Computed values

crystal & space group & system & theory & remark & result & measured \\
\hline
WAl & Cmme & - & optB86b-vdW & - & calculated bandgap energy 0.00 eV & - \\
WMo3 & P4/mmm & +1.5% biaxial strain in the (001) plane, other dimensions held & MACE-MPA-0 (machine-learned potential) & - & energy difference ΔE with respect to the unstrained lattice 15.80 meV/atom; average in-plane normal stress (+ tensile, − compressive) 10.25 GPa & - \\
HgZnSTe & R3m & - & HSEsol & - & calculated bandgap energy 0.56 eV & - \\
SnSiO4 & P-42_1m & - & DFT-r2SCAN & - & cell volume per atom 9.8 A^3/atom & - \\
FePtPd & P3m1 & - & DFT-PBE & not the ground state & net spin moment 1.22 μ_B/atom & - \\
Fe4Co3Pd & Cmmm & - & WC & - & net spin moment 2.12 μ_B/atom & - \\
BaSrTi2O6 & Pmm2 & +1.5% uniaxial strain along [100] & CHGNet 0.3.0 (machine-learned potential) & - & energy difference ΔE with respect to the unstrained lattice 1.614 meV/atom; uniaxial stress (tension positive) 2.618 GPa & - \\
Nb7Co6 & R-3m & +0.75% biaxial strain in the (0001) plane & DFT-PBE & - & cell volume per atom 14.4 A^3/atom & - \\
Ca2SeTe & R-3m & -1% biaxial strain in the (10-10) plane & DFT-PBE & - & cell volume per atom 29.1 A^3/atom & - \\
CuC5N3H4S & P2_1 & at 2 GPa & r2SCAN+D3(BJ) & - & maximum first-shell bond length around sulfur 1.630 Å; ΔV/V -7.670 % & - \\
ZrGe3O8 & C222 & -1% biaxial strain in the (100) plane & PET-OMat-S (machine-learned potential) & - & cell volume per atom 11.7 A^3/atom & - \\
NaLiCrO4 & Cmcm & +6.75% shear strain between [001] and [100] & DFT-HSE06 & - & calculated Eg^dir 4.029 eV & - \\
FePtNi6 & Pmm2 & - & EAM (force field) & - & B0 179 GPa & - \\
ZrMoO5 & Pm & +1% biaxial strain in the (010) plane & revPBE & - & hole effective mass mh* harmonically averaged over directions 1.943 m_e; energy difference ΔE with respect to the unstrained lattice 2.257 meV/atom; average in-plane normal stress (+ tensile, − compressive) 2.433 GPa & - \\
Ca2SnTiO6 & P4/mmm & - & MACE-MPA-0 (machine-learned potential) & - & cell volume per atom 12.6 A^3/atom & - \\
NbSSe & P-6m2 & +1.5% uniaxial strain along [0001] & PBE+D3(BJ) & - & cell parameter a 3.358 Å; cell parameter along the c axis 24.05 Å; D_calc 5.769 g cm⁻³; ⟨dNN⟩ 2.520 Å; d_min(Nb–first shell) 2.463 Å; maximum first-shell bond length around niobium 2.598 Å & - \\
K2Zn6O7 & P4_2/mnm & -0.75% biaxial strain in the (100) plane & DFT-PBEsol & doubtful: the cell's symmetry or starting geometry may have kept it from a lower structure & average electron effective mass 0.23 m_e & - \\
Ti2WAl5 & Pmm2 & -1% biaxial strain in the (001) plane & DFT-PBEsol & - & cell volume per atom 15.2 A^3/atom & - \\
Na3YBr6 & Fm-3m & - & DFT-PBE & doubtful: it includes the strain energy of another functional's geometry & formation enthalpy -1.66 eV atom⁻¹ & - \\
Sb2SSeTe & R3m & - & r2SCAN+D4 & - & calculated bandgap energy 0.85 eV & - \\
TiSiC2 & P6_3mc & - & DFT-PBEsol & - & cell parameter a 3.226 Å; cell parameter along the c axis 10.29 Å; D_calc 3.580 g cm⁻³; ⟨dNN⟩ 1.916 Å & - \\
Cu2CdSnO4 & P-3m1 & +1.5% biaxial strain in the (0001) plane & DFT (LDA) & - & net spin moment 0.06 μ_B/atom & - \\
GeSi2O6 & C222 & +3% uniaxial strain along [001] & DFT-PBE & - & calculated Eg^dir 4.752 eV & - \\
fcc Ni & - & -1.5% biaxial strain in the (001) plane & WC & - & net spin moment 0.65 μ_B/atom & unstrained Ni (fcc, Fm-3m): saturation moment per atom 0.61 μB (0 K) \\
Cu2NI & I-4m2 & - & DFT-PBE & - & electronic density of states near the Fermi level (within about 0.2 eV) 0.673 states/eV per atom; mean Fermi speed 3.463 10⁵ m/s & - \\
SnSb2O6 & R3 & +1.5% uniaxial strain along [11-20], other dimensions held & PBE+D3(BJ) & - & ⟨dNN⟩ 2.047 Å; d_min(Sn–first shell) 2.062 Å; maximum first-shell bond length around tin 2.213 Å & - \\
Mo2SSe3 & P3m1 & - & GFN1-xTB (tight binding) & doubtful: it relaxed to a cell whose proportions differ from the given one's by over 8% & cell volume per atom 19.6 A^3/atom & - \\
Hf2ZrSiO8 & Amm2 & - & mBJ & - & calculated Eg^dir 4.773 eV & - \\
HfW3Mo2N6 & P-3m1 & - & DFT-PBEsol & - & cell volume per atom 10.1 A^3/atom & - \\
Mn6RuPtN2 & P4/mmm & +2% biaxial strain in the (110) plane & DFT-PBE & doubtful & electronic density of states near the Fermi level (within about 0.2 eV) 0.702 states/eV per atom; near-EF spin polarization 18.01 %; maximum local spin moment 3.310 μ_B; energy difference ΔE with respect to the unstrained lattice 8.671 meV/atom; average in-plane normal stress (+ tensile, − compressive) 6.184 GPa & - \\
Cs4HfSnCl12 & R-3m & - & DFT-PBEsol & - & calculated Eg^dir 2.959 eV & - \\
PtNiCu2 & R-3m & - & DFT-PBEsol & - & D_calc 12.86 g cm⁻³; ⟨dNN⟩ 2.504 Å; cell parameter a 2.621 Å; cell parameter along the c axis 24.79 Å; mean distance d_avg of the 12 nearest atoms from the Pt site 2.640 Å & - \\